First-principles data

hexagonal Li2BaPt3 in P6/mmm, (10-11) face
functional: DFT (r2SCAN)
E_vac − E_F: 2.95 eV

orthorhombic Nd2Rh4In3 in Cmce, (110) face
functional: DFT (r2SCAN)
E_vac − E_F: 3.72 eV